When FPb (R-3m, rhombohedral) is calculated with r2SCAN+rVV10, the ρ is 9.64 g/cm3, the energy above the convex hull of competing phases is 527 meV per atom, the crystal binding energy relative to isolated atoms is 3.41 eV atom⁻¹ and the Fermi-level density of states is 0.58 per eV per atom.
When Y2Rh3AuHg2 (Cmmm) is calculated with r2SCAN+rVV10, the ρ is 12.46 g/cm3, the energy above the convex hull of competing phases is -7 meV per atom, the crystal binding energy relative to isolated atoms is 4.55 eV atom⁻¹ and the Fermi-level density of states is 0.16 per eV per atom.
We ran r2SCAN, at 300 K with vibrations on HfZr3Re6Zn2 (P3m1) and found that its V(300 K) from r2SCAN with phonon contributions is 17.04 A^3/atom.
When Ba2HfNbTe6 (P21/m, monoclinic) is calculated with r²SCAN, the ρ is 6.53 g/cm3, the energy above the convex hull of competing phases is 72 meV per atom, the crystal binding energy relative to isolated atoms is 4.29 eV atom⁻¹ and the Fermi-level density of states is 0.22 per eV per atom.